{"compound": "TaNbB₂", "space_group": "Amm2", "method": "SevenNet-l3i5 (machine-learned potential)", "remark": "without LO-TO splitting", "highest optical phonon frequency at Γ [1/cm]": 547}